{"compound": "Ba2SrV2O8", "space_group": "P-1", "method": "a learned potential, which relaxed it where DFT didn't", "MLIP equilibrium volume V0 [Å³ per atom]": 14.97, "MLFF formation energy at the MLFF-optimized geometry [eV per atom]": -3.096, "energy above the convex hull after relaxation with a machine-learned potential alone [meV per atom]": 3}
{"compound": "monoclinic NaBrCl2", "space_group": "No. 12", "method": "the learned potential PET-MAD, at its own relaxed structure and not DFT's", "MLIP equilibrium volume V0 [Å³ per atom]": 28.42, "MLFF formation energy at the MLFF-optimized geometry [eV per atom]": -1.075, "energy above the convex hull after relaxation with a machine-learned potential alone [meV per atom]": 17}
{"compound": "tetragonal NaPt4B4", "space_group": "No. 87", "method": "the learned potential PET-MAD, at its own relaxed structure and not DFT's", "MLIP equilibrium volume V0 [Å³ per atom]": 13.33, "MLFF formation energy at the MLFF-optimized geometry [eV per atom]": -0.276, "energy above the convex hull after relaxation with a machine-learned potential alone [meV per atom]": 79}
{"compound": "rhombohedral magnesium aluminate", "space_group": "No. 160", "method": "a learned potential, which relaxed it where DFT didn't", "MLIP equilibrium volume V0 [Å³ per atom]": 9.28, "MLFF formation energy at the MLFF-optimized geometry [eV per atom]": -3.379, "energy above the convex hull after relaxation with a machine-learned potential alone [meV per atom]": 49}
{"compound": "orthorhombic VCo3B4", "space_group": "No. 31", "method": "a learned potential, which relaxed it where DFT didn't", "MLIP equilibrium volume V0 [Å³ per atom]": 8.03, "MLFF formation energy at the MLFF-optimized geometry [eV per atom]": -0.419, "energy above the convex hull after relaxation with a machine-learned potential alone [meV per atom]": 59}
{"compound": "orthorhombic Li3VS4", "space_group": "No. 43", "method": "a learned potential, which relaxed it where DFT didn't", "MLIP equilibrium volume V0 [Å³ per atom]": 19.77, "MLFF formation energy at the MLFF-optimized geometry [eV per atom]": -1.132, "energy above the convex hull after relaxation with a machine-learned potential alone [meV per atom]": 122}
{"compound": "monoclinic LiSc2SbO6", "space_group": "No. 4", "method": "a learned potential, which relaxed it where DFT didn't", "MLIP equilibrium volume V0 [Å³ per atom]": 11.18, "MLFF formation energy at the MLFF-optimized geometry [eV per atom]": -2.938, "energy above the convex hull after relaxation with a machine-learned potential alone [meV per atom]": 29}
{"compound": "orthorhombic Sb3O4I", "space_group": "No. 71", "method": "the learned potential PET-MAD, at its own relaxed structure and not DFT's", "MLIP equilibrium volume V0 [Å³ per atom]": 20.30, "MLFF formation energy at the MLFF-optimized geometry [eV per atom]": -1.196, "energy above the convex hull after relaxation with a machine-learned potential alone [meV per atom]": 46}
{"compound": "monoclinic Ag2CuFe2O6", "space_group": "No. 5", "method": "a learned potential, which relaxed it where DFT didn't", "MLIP equilibrium volume V0 [Å³ per atom]": 12.39, "MLFF formation energy at the MLFF-optimized geometry [eV per atom]": -0.856, "energy above the convex hull after relaxation with a machine-learned potential alone [meV per atom]": 132}
{"compound": "tetragonal KNi6BiTe", "space_group": "No. 99", "method": "a learned potential, which relaxed it where DFT didn't", "MLIP equilibrium volume V0 [Å³ per atom]": 17.48, "MLFF formation energy at the MLFF-optimized geometry [eV per atom]": -0.110, "energy above the convex hull after relaxation with a machine-learned potential alone [meV per atom]": 124}
{"compound": "monoclinic La3NiO6", "space_group": "No. 10", "method": "the learned potential PET-OMATPES, at its own relaxed structure and not DFT's", "MLIP equilibrium volume V0 [Å³ per atom]": 14.81, "MLFF formation energy at the MLFF-optimized geometry [eV per atom]": -3.042, "energy above the convex hull after relaxation with a machine-learned potential alone [meV per atom]": 58}
{"compound": "monoclinic Rb4CrP2I2", "space_group": "No. 12", "method": "a learned potential, which relaxed it where DFT didn't", "MLIP equilibrium volume V0 [Å³ per atom]": 39.75, "MLFF formation energy at the MLFF-optimized geometry [eV per atom]": -0.926, "energy above the convex hull after relaxation with a machine-learned potential alone [meV per atom]": 70}
{"compound": "Ta7Co5B6", "space_group": "P6/mmm", "method": "a learned potential, which relaxed it where DFT didn't", "MLIP equilibrium volume V0 [Å³ per atom]": 11.47, "MLFF formation energy at the MLFF-optimized geometry [eV per atom]": -0.496, "energy above the convex hull after relaxation with a machine-learned potential alone [meV per atom]": 136}
{"compound": "orthorhombic CsCaFeTe3", "space_group": "No. 63", "method": "a learned potential, which relaxed it where DFT didn't", "MLIP equilibrium volume V0 [Å³ per atom]": 36.36, "MLFF formation energy at the MLFF-optimized geometry [eV per atom]": -0.981, "energy above the convex hull after relaxation with a machine-learned potential alone [meV per atom]": 44}
{"compound": "orthorhombic LiCrVO6", "space_group": "No. 24", "method": "the learned potential PET-OMATPES, at its own relaxed structure and not DFT's", "MLIP equilibrium volume V0 [Å³ per atom]": 30.21, "MLFF formation energy at the MLFF-optimized geometry [eV per atom]": -2.035, "energy above the convex hull after relaxation with a machine-learned potential alone [meV per atom]": 114}
{"compound": "Cs2Ni3Tl2Sn5", "space_group": "P6/mmm", "method": "a learned potential, which relaxed it where DFT didn't", "MLIP equilibrium volume V0 [Å³ per atom]": 29.37, "MLFF formation energy at the MLFF-optimized geometry [eV per atom]": -0.216, "energy above the convex hull after relaxation with a machine-learned potential alone [meV per atom]": 69}
{"compound": "orthorhombic Ca6Ir2Al", "space_group": "No. 71", "method": "the learned potential PET-MAD, at its own relaxed structure and not DFT's", "MLIP equilibrium volume V0 [Å³ per atom]": 27.92, "MLFF formation energy at the MLFF-optimized geometry [eV per atom]": -0.348, "energy above the convex hull after relaxation with a machine-learned potential alone [meV per atom]": 55}
{"compound": "monoclinic Tl2Hg3S4", "space_group": "No. 15", "method": "a learned potential, which relaxed it where DFT didn't", "MLIP equilibrium volume V0 [Å³ per atom]": 24.77, "MLFF formation energy at the MLFF-optimized geometry [eV per atom]": -0.282, "energy above the convex hull after relaxation with a machine-learned potential alone [meV per atom]": -9}
{"compound": "monoclinic LiSiBO4", "space_group": "No. 7", "method": "a learned potential, which relaxed it where DFT didn't", "MLIP equilibrium volume V0 [Å³ per atom]": 9.23, "MLFF formation energy at the MLFF-optimized geometry [eV per atom]": -2.826, "energy above the convex hull after relaxation with a machine-learned potential alone [meV per atom]": 100}
{"compound": "LiOsO3", "space_group": "Imma", "method": "a learned potential, which relaxed it where DFT didn't", "MLIP equilibrium volume V0 [Å³ per atom]": 9.77, "MLFF formation energy at the MLFF-optimized geometry [eV per atom]": -1.379, "energy above the convex hull after relaxation with a machine-learned potential alone [meV per atom]": 39}
{"compound": "orthorhombic NaRh2H7", "space_group": "No. 65", "method": "the learned potential PET-MAD, at its own relaxed structure and not DFT's", "MLIP equilibrium volume V0 [Å³ per atom]": 7.89, "MLFF formation energy at the MLFF-optimized geometry [eV per atom]": -0.079, "energy above the convex hull after relaxation with a machine-learned potential alone [meV per atom]": 80}
{"compound": "tetragonal PbRe2O6", "space_group": "No. 123", "method": "the learned potential PET-MAD, at its own relaxed structure and not DFT's", "MLIP equilibrium volume V0 [Å³ per atom]": 12.90, "MLFF formation energy at the MLFF-optimized geometry [eV per atom]": -1.577, "energy above the convex hull after relaxation with a machine-learned potential alone [meV per atom]": 61}
{"compound": "Fe2RuCl6", "space_group": "R-3", "method": "the learned potential PET-OMATPES, at its own relaxed structure and not DFT's", "MLIP equilibrium volume V0 [Å³ per atom]": 21.56, "MLFF formation energy at the MLFF-optimized geometry [eV per atom]": -0.899, "energy above the convex hull after relaxation with a machine-learned potential alone [meV per atom]": 46}
{"compound": "hexagonal Li3Sc6Ag5Si4", "space_group": "No. 189", "method": "the learned potential PET-MAD, at its own relaxed structure and not DFT's", "MLIP equilibrium volume V0 [Å³ per atom]": 17.96, "MLFF formation energy at the MLFF-optimized geometry [eV per atom]": -0.478, "energy above the convex hull after relaxation with a machine-learned potential alone [meV per atom]": 51}
{"compound": "orthorhombic Rb4BaAs2", "space_group": "No. 62", "method": "a learned potential, which relaxed it where DFT didn't", "MLIP equilibrium volume V0 [Å³ per atom]": 43.29, "MLFF formation energy at the MLFF-optimized geometry [eV per atom]": -0.557, "energy above the convex hull after relaxation with a machine-learned potential alone [meV per atom]": 38}
{"compound": "triclinic Na2Mn2O5", "space_group": "No. 2", "method": "a learned potential, which relaxed it where DFT didn't", "MLIP equilibrium volume V0 [Å³ per atom]": 10.56, "MLFF formation energy at the MLFF-optimized geometry [eV per atom]": -1.848, "energy above the convex hull after relaxation with a machine-learned potential alone [meV per atom]": 95}
{"compound": "monoclinic NaCuZr2S4", "space_group": "No. 10", "method": "the learned potential PET-MAD, at its own relaxed structure and not DFT's", "MLIP equilibrium volume V0 [Å³ per atom]": 18.22, "MLFF formation energy at the MLFF-optimized geometry [eV per atom]": -1.406, "energy above the convex hull after relaxation with a machine-learned potential alone [meV per atom]": 181}
{"compound": "tetragonal ScPtH", "space_group": "No. 123", "method": "a learned potential, which relaxed it where DFT didn't", "MLIP equilibrium volume V0 [Å³ per atom]": 12.50, "MLFF formation energy at the MLFF-optimized geometry [eV per atom]": -0.781, "energy above the convex hull after relaxation with a machine-learned potential alone [meV per atom]": 159}
{"compound": "hexagonal Pd3Tl2Pb4", "space_group": "No. 191", "method": "a learned potential, which relaxed it where DFT didn't", "MLIP equilibrium volume V0 [Å³ per atom]": 24.11, "MLFF formation energy at the MLFF-optimized geometry [eV per atom]": -0.146, "energy above the convex hull after relaxation with a machine-learned potential alone [meV per atom]": 82}
{"compound": "tetragonal Mn2HgBi2", "space_group": "No. 139", "method": "a learned potential, which relaxed it where DFT didn't", "MLIP equilibrium volume V0 [Å³ per atom]": 39.86, "MLFF formation energy at the MLFF-optimized geometry [eV per atom]": 0.350, "energy above the convex hull after relaxation with a machine-learned potential alone [meV per atom]": 356}
{"compound": "rhombohedral LaFeH6", "space_group": "No. 166", "method": "the learned potential PET-OMATPES, at its own relaxed structure and not DFT's", "MLIP equilibrium volume V0 [Å³ per atom]": 9.22, "MLFF formation energy at the MLFF-optimized geometry [eV per atom]": -0.256, "energy above the convex hull after relaxation with a machine-learned potential alone [meV per atom]": 114}
{"compound": "hexagonal PaCoGeH2", "space_group": "No. 187", "method": "the learned potential PET-OMATPES, at its own relaxed structure and not DFT's", "MLIP equilibrium volume V0 [Å³ per atom]": 11.73, "MLFF formation energy at the MLFF-optimized geometry [eV per atom]": -0.413, "energy above the convex hull after relaxation with a machine-learned potential alone [meV per atom]": 28}